DFT results

| compound | theory | remark | result |
|---|---|---|---|
| In0.0625Al0.125Ga0.8125As0.875Sb0.125/GaAs on GaAs(001) | HSE06+SOC | - | ΔE_c (GaAs relative to In0.0625Al0.125Ga0.8125As0.875Sb0.125) -0.0126 eV; ΔE_v (In0.0625Al0.125Ga0.8125As0.875Sb0.125 relative to GaAs) 0.176 eV; theoretical bandgap of In0.0625Al0.125Ga0.8125As0.875Sb0.125 1.14 eV; theoretical bandgap of GaAs 1.30 eV |
| Ga0.4375In0.5625As/In0.75Al0.25As0.25P0.75 heterojunction grown on InP(001) | HSE06+SOC | - | ΔE_c (In0.75Al0.25As0.25P0.75 relative to Ga0.4375In0.5625As) 0.521 eV; ΔE_v (Ga0.4375In0.5625As relative to In0.75Al0.25As0.25P0.75) 0.432 eV; theoretical bandgap of Ga0.4375In0.5625As 0.601 eV; theoretical bandgap of In0.75Al0.25As0.25P0.75 1.55 eV |
| AlAs0.4375P0.5625/AlP on AlAs0.4375P0.5625(001) | HSE06+SOC | - | ΔE_c (AlP relative to AlAs0.4375P0.5625) -0.188 eV; ΔE_v (AlAs0.4375P0.5625 relative to AlP) 0.203 eV; theoretical bandgap of AlAs0.4375P0.5625 2.06 eV; theoretical bandgap of AlP 2.08 eV |
| Cd0.8125Zn0.1875Te/Mg0.3125Cd0.6875Te heterojunction grown on Zn0.125Cd0.875Te(001) | HSE06+SOC | - | ΔE_c (Mg0.3125Cd0.6875Te relative to Cd0.8125Zn0.1875Te) 0.219 eV; ΔE_v (Cd0.8125Zn0.1875Te relative to Mg0.3125Cd0.6875Te) 0.196 eV; theoretical bandgap of Cd0.8125Zn0.1875Te 1.33 eV; theoretical bandgap of Mg0.3125Cd0.6875Te 1.74 eV |
| AlP0.8125As0.1875/Ga0.375Al0.625P heterojunction grown on AlP0.8125As0.1875(001) | HSE06+SOC | - | ΔE_c (Ga0.375Al0.625P relative to AlP0.8125As0.1875) 0.130 eV; ΔE_v (AlP0.8125As0.1875 relative to Ga0.375Al0.625P) -0.129 eV; theoretical bandgap of AlP0.8125As0.1875 2.15 eV; theoretical bandgap of Ga0.375Al0.625P 2.15 eV |
| Al0.5625Ga0.4375As0.8125Sb0.1875/GaAs on GaAs(001) | HSE06+SOC | - | ΔE_c (GaAs relative to Al0.5625Ga0.4375As0.8125Sb0.1875) -0.254 eV; ΔE_v (Al0.5625Ga0.4375As0.8125Sb0.1875 relative to GaAs) -0.00295 eV; theoretical bandgap of Al0.5625Ga0.4375As0.8125Sb0.1875 1.56 eV; theoretical bandgap of GaAs 1.30 eV |
| KNbO3/PbTiO3 heterojunction grown on SrTiO3(001) | a dielectric-dependent hybrid+SOC | this method failed a lab check: barrier for electrons | ΔE_c (PbTiO3 relative to KNbO3) 0.537 eV |
| AlAs/In0.4375Al0.4375Ga0.125P heterojunction grown on GaAs(001) | HSE06+SOC | - | ΔE_c (In0.4375Al0.4375Ga0.125P relative to AlAs) 0.00971 eV; ΔE_v (AlAs relative to In0.4375Al0.4375Ga0.125P) 0.183 eV; theoretical bandgap of AlAs 1.97 eV; theoretical bandgap of In0.4375Al0.4375Ga0.125P 2.16 eV |
| GaAs/In0.4375Ga0.5625As0.8125P0.1875 heterojunction grown on GaAs(001) | HSE06+SOC | - | ΔE_c (In0.4375Ga0.5625As0.8125P0.1875 relative to GaAs) -0.247 eV; ΔE_v (GaAs relative to In0.4375Ga0.5625As0.8125P0.1875) -0.0724 eV; theoretical bandgap of GaAs 1.30 eV; theoretical bandgap of In0.4375Ga0.5625As0.8125P0.1875 0.985 eV |
| BaTiO3/Sr0.5Ba0.5TiO3 heterojunction grown on SrTiO3(001) | a dielectric-dependent hybrid+SOC | this method failed a lab check: barrier for electrons | ΔE_c (Sr0.5Ba0.5TiO3 relative to BaTiO3) 0.0798 eV |
| In0.375Al0.0625Ga0.5625As/GaSb0.5As0.5 heterojunction grown on InP(001) | HSE06+SOC | - | ΔE_c (GaSb0.5As0.5 relative to In0.375Al0.0625Ga0.5625As) 0.371 eV; ΔE_v (In0.375Al0.0625Ga0.5625As relative to GaSb0.5As0.5) -0.348 eV; theoretical bandgap of In0.375Al0.0625Ga0.5625As 0.719 eV; theoretical bandgap of GaSb0.5As0.5 0.741 eV |
| Ga0.5In0.5P/Ge heterojunction grown on GaAs(110) | HSE06+SOC | this method failed a lab check: barrier for electrons | ΔE_c (Ge relative to Ga0.5In0.5P) -0.235 eV |
| Ga0.5In0.5Sb/In0.0625Al0.625Ga0.3125Sb heterojunction grown on In0.25Al0.75Sb(001) | HSE06+SOC | - | ΔE_c (In0.0625Al0.625Ga0.3125Sb relative to Ga0.5In0.5Sb) 0.645 eV; ΔE_v (Ga0.5In0.5Sb relative to In0.0625Al0.625Ga0.3125Sb) 0.276 eV; theoretical bandgap of Ga0.5In0.5Sb 0.271 eV; theoretical bandgap of In0.0625Al0.625Ga0.3125Sb 1.19 eV |
| In0.9375Al0.0625As0.875Sb0.125/In0.8125Al0.125Ga0.0625As0.75Sb0.25 heterojunction grown on GaSb(001) | HSE06+SOC | - | ΔE_c (In0.8125Al0.125Ga0.0625As0.75Sb0.25 relative to In0.9375Al0.0625As0.875Sb0.125) 0.143 eV; ΔE_v (In0.9375Al0.0625As0.875Sb0.125 relative to In0.8125Al0.125Ga0.0625As0.75Sb0.25) -0.0759 eV; theoretical bandgap of In0.9375Al0.0625As0.875Sb0.125 0.250 eV; theoretical bandgap of In0.8125Al0.125Ga0.0625As0.75Sb0.25 0.317 eV |
| Mg0.5Hg0.5Te/CdTe heterojunction grown on CdS0.1875Te0.8125(001) | HSE06+SOC | - | ΔE_c (CdTe relative to Mg0.5Hg0.5Te) 0.157 eV; ΔE_v (Mg0.5Hg0.5Te relative to CdTe) -0.0857 eV; theoretical bandgap of Mg0.5Hg0.5Te 1.18 eV; theoretical bandgap of CdTe 1.25 eV |
| MgS0.625Se0.125Te0.25/Cd0.4375Zn0.5625S heterojunction grown on GaAs(001) | HSE06+SOC | - | ΔE_c (Cd0.4375Zn0.5625S relative to MgS0.625Se0.125Te0.25) -0.888 eV; ΔE_v (MgS0.625Se0.125Te0.25 relative to Cd0.4375Zn0.5625S) 0.705 eV; theoretical bandgap of MgS0.625Se0.125Te0.25 2.78 eV; theoretical bandgap of Cd0.4375Zn0.5625S 2.60 eV |
| SrSnO3/LaSc0.75Al0.25O3 heterojunction grown on LaSc0.75Al0.25O3(001) | a dielectric-dependent hybrid+SOC | this method failed a lab check: barrier for electrons | ΔE_c (LaSc0.75Al0.25O3 relative to SrSnO3) 2.47 eV |
| In0.0625Al0.9375As0.4375P0.5625/AlAs0.6875P0.3125 on GaAs0.875Sb0.125(001) | HSE06+SOC | - | ΔE_c (AlAs0.6875P0.3125 relative to In0.0625Al0.9375As0.4375P0.5625) 0.0514 eV; ΔE_v (In0.0625Al0.9375As0.4375P0.5625 relative to AlAs0.6875P0.3125) -0.0460 eV; theoretical bandgap of In0.0625Al0.9375As0.4375P0.5625 1.83 eV; theoretical bandgap of AlAs0.6875P0.3125 1.84 eV |
| GaN/Ga0.4375Al0.5625N heterojunction grown on GaN(10−10) | HSE06+SOC | - | ΔE_c (Ga0.4375Al0.5625N relative to GaN) 0.554 eV; theoretical bandgap of GaN 3.22 eV; theoretical bandgap of Ga0.4375Al0.5625N 4.12 eV |
| β-Ga2O3/β-In0.5Al0.5GaO3 heterojunction grown on β-In0.5Al0.5GaO3(010) | a dielectric-dependent hybrid+SOC | - | ΔE_c (β-In0.5Al0.5GaO3 relative to β-Ga2O3) 0.0196 eV; theoretical bandgap of β-Ga2O3 4.80 eV; theoretical bandgap of β-In0.5Al0.5GaO3 4.68 eV |
| Ge0.84375Si0.15625/Si0.5625Ge0.3125Sn0.125 heterojunction grown on Si0.75Ge0.25(001) | HSE06+SOC | - | ΔE_c (Si0.5625Ge0.3125Sn0.125 relative to Ge0.84375Si0.15625) -0.230 eV; ΔE_v (Ge0.84375Si0.15625 relative to Si0.5625Ge0.3125Sn0.125) 0.128 eV; theoretical bandgap of Ge0.84375Si0.15625 0.673 eV; theoretical bandgap of Si0.5625Ge0.3125Sn0.125 0.572 eV |
| ZnSe/Zn0.6875Cd0.3125S0.4375Se0.5625 heterojunction grown on GaAs(001) | HSE06+SOC | - | ΔE_c (Zn0.6875Cd0.3125S0.4375Se0.5625 relative to ZnSe) -0.293 eV; ΔE_v (ZnSe relative to Zn0.6875Cd0.3125S0.4375Se0.5625) 0.194 eV; theoretical bandgap of ZnSe 2.32 eV; theoretical bandgap of Zn0.6875Cd0.3125S0.4375Se0.5625 2.22 eV |
| Si/Ge0.34375Si0.65625 heterojunction grown on Ge0.34375Si0.65625(001) | HSE06+SOC | - | ΔE_c (Ge0.34375Si0.65625 relative to Si) 0.292 eV; ΔE_v (Si relative to Ge0.34375Si0.65625) -0.186 eV; theoretical bandgap of Si 0.896 eV; theoretical bandgap of Ge0.34375Si0.65625 1.00 eV |
| Hg0.1875Zn0.8125Se/Ge on Ge(110) | HSE06+SOC | this method failed a lab check: barrier for electrons | ΔE_c (Ge relative to Hg0.1875Zn0.8125Se) 0.190 eV |
| ZnO/Mg0.125Cd0.125Zn0.75O heterojunction grown on ZnO(10−10) | HSE06+SOC | - | ΔE_c (Mg0.125Cd0.125Zn0.75O relative to ZnO) -0.0949 eV; theoretical bandgap of ZnO 2.47 eV; theoretical bandgap of Mg0.125Cd0.125Zn0.75O 2.42 eV |
| Al0.9375In0.0625Sb/Ga0.1875In0.8125As heterojunction grown on GaSb(001) | HSE06+SOC | - | ΔE_c (Ga0.1875In0.8125As relative to Al0.9375In0.0625Sb) -1.36 eV; ΔE_v (Al0.9375In0.0625Sb relative to Ga0.1875In0.8125As) 0.178 eV; theoretical bandgap of Al0.9375In0.0625Sb 1.40 eV; theoretical bandgap of Ga0.1875In0.8125As 0.221 eV |
| β-Ga1.5Al0.5O3/β-Al0.75In0.5Ga0.75O3 heterojunction grown on β-Ga2O3(001) | a dielectric-dependent hybrid+SOC | - | ΔE_c (β-Al0.75In0.5Ga0.75O3 relative to β-Ga1.5Al0.5O3) -0.311 eV; theoretical bandgap of β-Ga1.5Al0.5O3 5.39 eV; theoretical bandgap of β-Al0.75In0.5Ga0.75O3 4.99 eV |
| GaSb0.25As0.75/AlSb0.25As0.75 heterojunction grown on GaAs(001) | HSE06+SOC | - | ΔE_c (AlSb0.25As0.75 relative to GaSb0.25As0.75) -0.0193 eV; ΔE_v (GaSb0.25As0.75 relative to AlSb0.25As0.75) 0.483 eV; theoretical bandgap of GaSb0.25As0.75 0.941 eV; theoretical bandgap of AlSb0.25As0.75 1.41 eV |
| ZnTe0.4375S0.5625/Mg0.625Hg0.375S heterojunction grown on GaAs(001) | HSE06+SOC | - | ΔE_c (Mg0.625Hg0.375S relative to ZnTe0.4375S0.5625) -1.04 eV; ΔE_v (ZnTe0.4375S0.5625 relative to Mg0.625Hg0.375S) 1.20 eV; theoretical bandgap of ZnTe0.4375S0.5625 2.20 eV; theoretical bandgap of Mg0.625Hg0.375S 2.36 eV |
| β-Ga2O3/β-Al0.5In0.5GaO3 on β-Al0.25Ga1.75O3(010) | a dielectric-dependent hybrid+SOC | - | ΔE_c (β-Al0.5In0.5GaO3 relative to β-Ga2O3) -0.145 eV; theoretical bandgap of β-Ga2O3 5.11 eV; theoretical bandgap of β-Al0.5In0.5GaO3 4.69 eV |
| InAs/CdSe heterojunction grown on InAs(110) | HSE06+SOC | this method failed a lab check: barrier for electrons | ΔE_c (CdSe relative to InAs) 0.282 eV |
| Si0.875Sn0.125/Si on Si0.75Ge0.25(001) | HSE06+SOC | - | ΔE_c (Si relative to Si0.875Sn0.125) -0.124 eV; ΔE_v (Si0.875Sn0.125 relative to Si) 0.365 eV; theoretical bandgap of Si0.875Sn0.125 0.721 eV; theoretical bandgap of Si 0.961 eV |